Crystal  Space group  Theory  Remark  Shear sound speed (polycrystalline) [km/s]  Debye temperature ΘD from the average sound velocity [K]
Ta₂W₂Co  I4/mmm, No. 139  HSE06  not the ground state  2.680  354.2
Mn₂Hf₂CSi₂  I4/mmm, No. 139  PBEsol  -  3.539  493.6
Fe₃MnNi₁₂  P4/mmm, No. 123  r2SCAN  -  3.495  522.1
MnCo3Ga4  P4/mmm  PBEsol  -  2.971  434.6